With PET-OMat-S (machine-learned potential), we obtain for Nb6TiZr2 (No. 69) a bulk modulus of 122 GPa. With SevenNet-l3i5 (machine-learned potential), we obtain for Nb6NiAu (Pm-3) a lowest optical phonon at the zone centre (negative if imaginary) of 78.31 cm⁻¹. Calculations on ordered PbHf0.5Ti0.5O3 (No. 44) (at 12 GPa) with SevenNet-l3i5+D3(BJ) (machine-learned potential) yield a lowest optical phonon at the zone centre (negative if imaginary) of 44.12 cm⁻¹. With HSE06, we obtain for Br3Zn (No. 5) (remark: doubtful) an electron effective mass of 1.88 electron masses. Calculations on F6Rb2Zn (No. 225) with HISS (remark: doubtful: a missing or small moment may come from starting with too little spin, or none) yield a calculated band gap of 0.00 eV. With r²SCAN, we obtain for InN2SZr4 (No. 187) (on the lattice of Zr4InC2S) a density of states within about 0.2 eV of the Fermi level of 0.414 states/eV per atom. With r²SCAN, we obtain for AlCa3Ga2NbO14Si2 (No. 5) (remark: doubtful) an electron effective mass of 1.84 electron masses. With PBEsol, we obtain for AgIn2Zn (No. 99) (remark: doubtful) a mean Fermi velocity of 10.84 10⁵ m/s.